First-principles data

1. Ti3SnC2 MAX phase: r²SCAN resistivity at 300 K with current parallel to a 14 μΩ cm, electrical resistivity along the c axis at 300 K 22 μΩ cm
2. ordered TiGe0.5Si1.5 [Pmmn]: r²SCAN resistivity at 300 K with current parallel to a 16 μΩ cm, ρ (I ∥ b) at 300 K 14 μΩ cm, electrical resistivity along the c axis at 300 K 47 μΩ cm
3. shandite-type Rh3Tl2S2: PBEsol with spin–orbit coupling resistivity at 300 K with current parallel to a 110 μΩ cm, electrical resistivity along the c axis at 300 K 83 μΩ cm
4. Hf4AlSnC2 [P-6m2]: r²SCAN resistivity at 300 K with current parallel to a 14 μΩ cm, electrical resistivity along the c axis at 300 K 29 μΩ cm
5. ZrTi3Sb2P2 [P3m1]: PBEsol with spin–orbit coupling resistivity at 300 K with current parallel to a 34 μΩ cm, electrical resistivity along the c axis at 300 K 41 μΩ cm
6. Sr2Pd3Ag [R-3m]: r²SCAN resistivity at 300 K with current parallel to a 14 μΩ cm, electrical resistivity along the c axis at 300 K 11 μΩ cm
7. ThCr2Si2-type YIr2Si2: PBEsol with spin–orbit coupling resistivity at 300 K with current parallel to a 27 μΩ cm, electrical resistivity along the c axis at 300 K 12 μΩ cm
8. cuprostibite (dicopper antimonide): PBEsol with spin–orbit coupling resistivity at 300 K with current parallel to a 8.9 μΩ cm, electrical resistivity along the c axis at 300 K 11 μΩ cm
9. CoNi5 [Cmmm]: PBEsol resistivity at 300 K with current parallel to a 1.9 μΩ cm, ρ (I ∥ b) at 300 K 1.9 μΩ cm, electrical resistivity along the c axis at 300 K 1.9 μΩ cm
10. Ni3Pt [I4/mmm]: PBEsol resistivity at 300 K with current parallel to a 4.5 μΩ cm, electrical resistivity along the c axis at 300 K 5.6 μΩ cm
11. TaNbMn2 [P4/mmm]: r²SCAN resistivity at 300 K with current parallel to a 5.0 μΩ cm, electrical resistivity along the c axis at 300 K 5.0 μΩ cm
12. YPtAs [P63/mmc]: PBEsol with spin–orbit coupling resistivity at 300 K with current parallel to a 57 μΩ cm, electrical resistivity along the c axis at 300 K 43 μΩ cm